First-principles data

At the DFT-LDA level, Pb$_{\mathrm{S}}^{×}$ (site 3 of 3) in Pb$_{7}$S$_{3}$SeTe$_{3}$ in Cm (42 atoms per supercell) (remark: doubtful: the moment doesn't fit the electron count, so bands are partly filled on this k-mesh) shows a net spin moment of the cell of 0.850 μB and a largest spin moment on one atom of 0.200 μB.

According to HSEsol, V$_{\mathrm{Sb}}^{×}$ (next to 1 Al and 3 In) in Al$_{2}$InAs$_{2}$Sb in P3m1 (48 atoms per supercell) (remark: doubtful) has a net spin moment of the cell of 0.031 μB and a largest spin moment on one atom of 0.016 μB.

At the mTASK level, Pd$_{\mathrm{Ni}}$ in HNiOF in R3m (site fraction 1/7) shows a net spin moment of the cell of 14 μB and a largest spin moment on one atom of 1.766 μB.

At the vdW-DF-C09 level, Ca substituting for Hf in HfO2 in Pca21 (1 in 8) shows a net spin moment of the cell of 2 μB and a largest spin moment on one atom of 0.486 μB.